First-principles data

We ran GGA-PBEsol on Ti4Ru3Al in Pmmm (remark: without LO-TO splitting) and found that its highest zone-center phonon is 413 cm-1.

We ran GGA-PBEsol on Na3Ag2AuF6 in C2/m (+1.6% biaxial strain in the (001) plane, other dimensions held) (remark: without LO-TO splitting) and found that its highest zone-center phonon is 513 cm-1.

When HgZnSe2 in Cm (at 4 GPa) is calculated with r²SCAN (remark: without LO-TO splitting), the highest zone-center phonon is 239 cm-1.

When MgSnS2 in R-3m (at 2 GPa) is calculated with GGA-PBEsol (remark: without LO-TO splitting), the highest zone-center phonon is 339 cm-1.

When Hg2OS in Cm (on the lattice of Cd2OS) is calculated with r²SCAN (remark: without LO-TO splitting), the highest zone-center phonon is 456 cm-1.

We ran GGA-PBEsol on SrMg3La2 in P4/mmm (remark: without LO-TO splitting) and found that its highest zone-center phonon is 203 cm-1.

We ran r²SCAN on Cs2Sr2SbAs in P4mm (remark: without LO-TO splitting) and found that its highest zone-center phonon is 145 cm-1.

When Ga6Se5S in P3m1 (at 3 GPa) is calculated with rVV10 (remark: without LO-TO splitting), the highest zone-center phonon is 320 cm-1.